Y2RuO7 (yttrium ruthenium oxide) [C2/m, No. 12] by r2SCAN+rVV10 => atomic volume 13.7 A^3/atom
Bi2MoO5 (bismuth molybdenum oxide) [Pca2_1, No. 29] by r2SCAN+rVV10 => atomic volume 15.2 A^3/atom
GaHfSbO6 [P2_1/c, No. 14] by r2SCAN+rVV10 => atomic volume 10.7 A^3/atom
KTiTe2 [P-3m1] by r2SCAN meta-GGA => atomic volume 30.7 A^3/atom
Ag3As2 (silver arsenide) [R-3m, No. 166] by r2SCAN+rVV10 => atomic volume 22.4 A^3/atom
K2BaMgI6 [Cmc21] by r2SCAN meta-GGA => atomic volume 46.7 A^3/atom
ZnNiFeGaO5 [P3m1] by r2SCAN+U => atomic volume 10.5 A^3/atom
LaNiMn2N3 (lanthanum nickel manganese nitride) [Cmcm, No. 63] by r2SCAN meta-GGA => atomic volume 11.8 A^3/atom